compound	space group	case	lab value	method	remark	ionization potential [eV]
SrBiO2Cl	No. 63	(100) surface, 8.5-Å-thick slab	-	PBE+D3(BJ)	-	5.7
PtPBr	No. 156	freestanding sheet, 2 ML	-	rSCAN	doubtful	5.5
2H-AlN	-	(10-10) surface, 10.8-Å-thick slab	AlN (P63mc): ionisation energy = 9.5 eV (air-exposed epitaxial film, unchanged after sputter and anneal, synchrotron ARUPS)	DFT (PBEsol)	-	5.8
fluorite CdF2	Fm-3m	(111) surface, 9.5 Å film	CdF2 (Fm-3m): ionisation energy = 11.7 eV (photoemission threshold, UPS)	HSE06@PBE	-	10.0
GeBiSbTe4	No. 160	freestanding sheet, 1 layer thick	-	rVV10	doubtful	4.8
CsSrBr3	No. 62	(100) surface, 8.4-Å-thick slab	-	HSE06@PBE	-	7.4
ordered In0.5Ga0.5Se0.5Te0.5	-	freestanding sheet	-	rSCAN	doubtful	5.7
BaAg2TiSe4	No. 23	(010) surface, 3.7-Å-thick slab	-	DFT (PBEsol)	-	5.6
Si2GeN4	P21/m	(010) surface, 5.9 Å film	-	DFT (PBEsol)	-	6.2
ilmenite NaSbO3	No. 148	(10-11) surface, 13.5-Å-thick slab	-	DFT (PBE)	-	6.3
Al4SiO8	No. 12	(001) surface, 14.8-Å-thick slab	-	DFT (PBE)	-	6.5
ordered Sb2S1.5Se0.5Te	-	Sn-for-Sb substitution (Sn_Sb) (site 3 of 4) in a sheet, 1/16 substitution	-	DFT (PBE)	doubtful	4.9